{"compound": "LaMnSbO", "space_group": "P4/nmm, tetragonal", "method": "DFT (r2SCAN)", "vibrational contribution to the free energy at 50 K [meV/atom]": 34, "vibrational contribution to the free energy at 100 K [meV/atom]": 30, "vibrational contribution to the free energy at 200 K [meV/atom]": 11, "vibrational contribution to the free energy at 298 K [meV/atom]": -19, "vibrational contribution to the free energy at 600 K [meV/atom]": -152, "vibrational contribution to the free energy at 1000 K [meV/atom]": -387}
{"compound": "WO3", "space_group": "P63cm", "method": "DFT (r2SCAN)", "remark": "has imaginary modes", "maximum imaginary frequency in the phonon spectrum (given as negative) [cm^-1]": -35, "phonon cutoff frequency [cm^-1]": 1056}
{"compound": "cubic Laves phase LaAl2", "space_group": "Fd-3m, cubic", "method": "DFT (r2SCAN)", "square root of the per-axis mean-square displacement (MSD) of La at 0 K [Å]": 0.037, "square root of the per-axis mean-square displacement (MSD) of Al at 0 K [Å]": 0.056}
{"compound": "antiperovskite Dy3AlC", "method": "DFT (r2SCAN)", "remark": "may be too low, without LO-TO splitting", "phonon cutoff frequency [cm^-1]": 524}
{"compound": "Gd2Mo2O7", "space_group": "I4_1/a, tetragonal", "method": "r2SCAN+U", "specific heat c at room temperature [J/g·K]": 0.358}
{"compound": "Ba3Sb2O6", "space_group": "P-1, triclinic", "method": "hybrid DFT (HSE06)", "ε∞": 3.67, "index of refraction": 1.92, "n_max − n_min": 0.053, "electronic zero-frequency reflectivity R(0)": 0.099, "high-frequency polarizability α∞ [Å³ per formula unit]": 25.2}
{"compound": "Ba4Al5", "space_group": "P63/mmc", "method": "DFT (r2SCAN)", "thermal pressure coefficient along the a axis at room temperature [MPa/K]": 1.6, "∂Pb/∂T at constant strain at room temperature [MPa/K]": 1.6, "thermal pressure coefficient along the c axis at room temperature [MPa/K]": 1.3}
{"compound": "KAlH4P4O14", "space_group": "P-1, triclinic", "method": "r2SCAN+rVV10", "mean force-constant self-term for K [N/m]": 45, "mean force-constant self-term for Al [N/m]": 321, "mean force-constant self-term for H [N/m]": 190, "mean force-constant self-term for P [N/m]": 1065, "mean force-constant self-term for O [N/m]": 420}
{"compound": "BaAg2GeSe2S2", "space_group": "C2, monoclinic", "method": "r2SCAN and r2SCAN+rVV10", "static dielectric constant κ": 12.4}
{"compound": "ZnGa2Te3Se", "space_group": "P1", "method": "HSE06 + SOC", "intrinsic S at T = 900 K (DOS scattering model) [uV/K]": -718}
{"compound": "K6CoSe4", "space_group": "P6_3mc, hexagonal", "system": "300 K", "method": "r2SCAN+rVV10", "force from third-order IFCs as % of that from second-order IFCs at classical thermal displacements": 28, "percentage of the inverse lifetime of heat-carrying phonons due to four-phonon collisions": 8, "Wigner coherence term as a percentage of total κL": 18}
{"compound": "CoCrF6", "space_group": "P-1, triclinic", "system": "300 K", "method": "r2SCAN+U", "κph [W m-1 K-1]": 9.8, "kL (no isotope scattering) [W m-1 K-1]": 9.8, "lattice thermal conductivity at a grain size of 100 nm [W m-1 K-1]": 7.4, "thermal diffusivity of the lattice [mm²/s]": 3.4, "CV per unit volume [MJ/(m³ K)]": 2.91, "specific-heat-weighted anharmonic phonon linewidth in percent of frequency": 2.0}
{"compound": "BaVO2(PO4)", "space_group": "P21/c", "method": "DFT (r2SCAN)", "square root of the per-axis mean-square displacement (MSD) of Ba at 0 K [Å]": 0.039, "square root of the per-axis mean-square displacement (MSD) of V at 0 K [Å]": 0.039, "square root of the per-axis mean-square displacement (MSD) of P at 0 K [Å]": 0.042, "square root of the per-axis mean-square displacement (MSD) of O at 0 K [Å]": 0.060}
{"compound": "ordered W0.5Mo0.5Te2", "space_group": "Cmm2, orthorhombic", "method": "HSE06 + SOC", "600 K thermoelectric power (TEP) without doping [uV/K]": -140, "900 K thermoelectric power (TEP) without doping [uV/K]": -116}
{"compound": "BaAl4O7", "space_group": "Pnma", "method": "DFT (r2SCAN)", "phonon cutoff frequency [cm^-1]": 985, "maximum ωLO(Γ) [cm^-1]": 985, "average phonon frequency [cm^-1]": 451, "Debye temperature θD from the average phonon frequency [K]": 865, "width of the largest phonon bandgap [cm^-1]": 17, "zero-point energy [meV/atom]": 83.9}
{"compound": "ZnIn2Te4", "space_group": "I-42m, tetragonal", "method": "r2SCAN+rVV10 and r2SCAN", "position of the strongest Raman peak [cm^-1]": 99, "percent area of the most intense Raman band": 45, "absolute Raman scattering efficiency of the strongest line [×10⁻⁹ per cm per sr]": 9100, "Raman scattering efficiency integrated over the whole spectrum [×10⁻⁹ per cm per sr]": 20000, "mean optical dielectric constant": 8.76}
{"compound": "Sr3Al2As4", "space_group": "C2/c, monoclinic", "method": "DFT (r2SCAN)", "dE_g/dT at room temperature [meV/K]": -0.21, "zero-point motion correction to the bandgap [meV]": -68, "band gap renormalization at room temperature [meV]": -104, "ΔEg (0 K → 300 K) [meV]": -36, "mean optical dielectric constant": 8.00}
{"compound": "KPrO2", "space_group": "R-3m, rhombohedral", "system": "300 K", "method": "DFT (r2SCAN)", "phonon thermal conductivity in the a direction inside one 100 nm grain [W m-1 K-1]": 5.5, "intragrain lattice thermal conductivity along b for a grain size of 100 nm [W m-1 K-1]": 5.5, "intragranular κ_lat along the c axis (grain size 100 nm) [W m-1 K-1]": 1.9}
{"compound": "tetragonal AgGaS2", "system": "300 K", "measured": "thermal conductivity 0.015 W/(cm K) (chalcopyrite)", "method": "DFT (r2SCAN)", "κph [W m-1 K-1]": 1.1, "kL (no isotope scattering) [W m-1 K-1]": 1.1, "lattice thermal conductivity at a grain size of 100 nm [W m-1 K-1]": 0.81, "thermal diffusivity of the lattice [mm²/s]": 0.60, "CV per unit volume [MJ/(m³ K)]": 1.75, "specific-heat-weighted anharmonic phonon linewidth in percent of frequency": 3.5}
{"compound": "anatase HfO2", "method": "DFT (r2SCAN)", "square root of the per-axis mean-square displacement (MSD) of Hf at 298 K [Å]": 0.059, "square root of the per-axis mean-square displacement (MSD) of O at 298 K [Å]": 0.085}
{"compound": "Sr2MgWO6", "space_group": "I4/m", "method": "DFT (r2SCAN)", "temperature coefficient of the conduction band edge at room temperature (fixed lattice) [meV/K]": -0.29, "CBM ZPR (fixed lattice) [meV]": -250, "phonon-induced CBM shift at room temperature in a fixed cell [meV]": -299}
{"compound": "Sr2V2O7", "space_group": "P-1, triclinic", "method": "DFT (r2SCAN)", "frequency of the strongest IR mode [cm^-1]": 800, "absolute infrared intensity of the most intense band [km/mol]": 1412, "sum of IR intensities [km/mol]": 8927, "maximum polar LO phonon wavenumber [cm^-1]": 987}
{"compound": "cubic BaSnO3", "space_group": "Pm-3m", "system": "at 600 K", "method": "DFT (r2SCAN)", "median mean free path of heat-carrying phonons [nm]": 6.7, "median group velocity vg of the heat carriers [km/s]": 3.3, "median phonon scattering time for heat-carrying modes [ps]": 2.9}
{"compound": "HgBeSe2", "space_group": "I-42d, tetragonal", "method": "DFT (r2SCAN)", "vibrational contribution to the free energy at 50 K [meV/atom]": 36, "vibrational contribution to the free energy at 100 K [meV/atom]": 31, "vibrational contribution to the free energy at 200 K [meV/atom]": 9, "vibrational contribution to the free energy at 298 K [meV/atom]": -23, "vibrational contribution to the free energy at 600 K [meV/atom]": -162, "vibrational contribution to the free energy at 1000 K [meV/atom]": -405}